Simulation summary

[GGA-PBE] CuAg3I4 (P-43m): E_form = -0.33 eV atom⁻¹
[GGA-PBE] Ga4SbAs3 (P-43m): E_form = -0.28 eV atom⁻¹
[GGA-PBE] Co₂Cu (I4/mmm): E_form = 0.12 eV atom⁻¹
[GGA-PBEsol] KNaTaNbO₆ (R3m): E_form = -2.64 eV atom⁻¹
[DFT-LDA] InAlGaSbAs₂ (C2) (remark: doubtful: it includes the strain energy of another functional's geometry): E_form = -0.22 eV atom⁻¹
[MACE-MPA-0+D3(BJ) (machine-learned potential)] 3R-MoSe₂: E_form = -0.70 eV atom⁻¹ [expt.: MoSe2 (P63/mmc): formation enthalpy -234.4 kJ/mol, or -0.8098 eV/atom (298 K, fluorine combustion calorimetry)]
[PET-OMat-S+D3(BJ) (machine-learned potential)] BiInS₃ (Cm): E_form = -0.47 eV atom⁻¹
[DFT-LDA] W₅Mo (Cmmm) (remark: doubtful: it includes the strain energy of another functional's geometry): E_form = 0.03 eV atom⁻¹